Simulation summary

crystal & space group & system & functional & surface energy per unit area [J/m^2] \\
\hline
tetragonal Al$_{3}$Ti$_{2}$ (100) & I4/mmm & 8.3 Å thick & EAM (force field) & 1.2 \\